Pb4SSe3 (Pmm2) was studied in rev-vdW-DF2 (remark: doubtful), where its electron effective mass equals 0.14 mₑ.

orthorhombic SiO₂ (No. 40) (+1% equibiaxial strain in (100)) was studied in GLLB-SC, where its electron effective mass equals 0.60 mₑ. Experimentally, SiO2 (amorphous) has an electron mass of 0.5 m_e (film, tunnelling effective mass, thermally grown thin oxide, Fowler-Nordheim tunnelling).

Within PBE+D3(BJ), In3GaS4 (P3m1) (on the lattice of In3GaSe4) is found to have an electron effective mass of 0.16 mₑ.

Within PBE, monoclinic Cd₆S₃Se₂Te (No. 8) is found to have an electron effective mass of 0.08 mₑ.